{"formula": "tetragonal Hf₃Si₂ (3 1 0)", "sg": "P4/mbm", "xc": "PBEsol", "surface energy γ [J/m^2]": 2.4}
{"formula": "cubic Na₃LaO₃ (1 0 0)", "sg": "Pm-3m", "xc": "r2SCAN+rVV10", "surface energy γ [J/m^2]": 0.6}
{"formula": "CdBeSe2", "sg": "I-42d", "case": "(102) surface", "xc": "r2SCAN", "surface energy γ [J/m^2]": 0.4}
{"formula": "Cd2Ge2As3P", "sg": "C2", "case": "(210) surface", "xc": "r2SCAN+rVV10", "surface energy γ [J/m^2]": 0.8}